Computed values

formula & space group & case & method & V/N [Å³/atom] \\
\hline
Sr2TiRuO6 & I4/m & - & SevenNet-l3i5 (machine-learned potential) & 12.4 \\
Na4H2O2BrCl & Pm & -1% uniaxial strain along [010] & DFT-HSE06 & 16.2 \\
dinickel germanide (Ni$_{2}$Ge) & P6$_{3}$/mmc & +0.5% biaxial strain in the (11-20) plane & DFT-HSE06 & 11.5 \\
Ni3Rh & Pm-3m & - & DFT-HSE06 & 11.9 \\
S3 Te1 Zn4 & R3m & -1.5% uniaxial strain along [0001] & DFT-PBEsol & 21.1 \\
Cu1 Ge2 Mn1 Pd1 & I$\bar{4}$m2 & - & DFT (LDA) & 14.7 \\
Ga3Al2Bi3Sb2 & C2 & - & DFT (LDA) & 29.6 \\
Pd5 Zr1 & Cmmm & - & r2SCAN+rVV10 & 15.5 \\
Au1 Cu4 & I4/m & - & EAM (force field) & 12.9 \\
In1 N2 Sc1 & I4$_{1}$/amd & - & DFT (LDA) & 11.5 \\
Cs3 F1 O4 & I4/mmm & - & MS-B86bl & 27.6 \\
Al5 As2 N2 P1 & R3m & - & DFT-r2SCAN & 17.0 \\